Simulation summary

## ordered Mg$_{0.2}$Cd$_{0.6}$Zn$_{0.2}$Te (space group R3m, rhombohedral)
GGA-PBEsol results
enthalpy of formation: -0.46 eV per atom

## ordered BeCd$_{0.5}$Zn$_{0.5}$Te$_{2}$ (space group I-4, tetragonal)
PET-OMAD-S (machine-learned potential) results
enthalpy of formation: -0.35 eV per atom